Simulation summary

Formula, Symmetry, System, Theory, Result
hexagonal Al2Mo3N6, "P6_3/mcm, No. 193", -, r2SCAN+rVV10, G 209 GPa; Young modulus 505 GPa
hexagonal WRuB4, "P-6m2, No. 187", (21-30) surface plane, DFT (r2SCAN), γ_surf 3.08 J/m²